DFT results

Q: What does r²SCAN on r²SCAN+rVV10 geometries give for one Cl2 molecule in amorphous SiO2 network (diffusion bottleneck of a single cell, in an Si9O9 ring, centered 2.13 Å from the closest atom of the guest-free glass, closest contact d(Cl–O) = 2.70 Å) (remark: not checked against measurements; a learned potential made the glass)?
A: The overall permeation barrier along the optimal minimum-energy path (MEP) through the glass, referenced to the isolated gas species is 1.83 eV and the diffusion activation energy E_D (maximum along the most favourable pathway through the glass, measured from the most stable site) is 2.03 eV.